Calculated properties

We ran DFT-r2SCAN on the ZrY3O (111) surface [Pm-3m, #221] and found that its electron work function is 3.56 eV.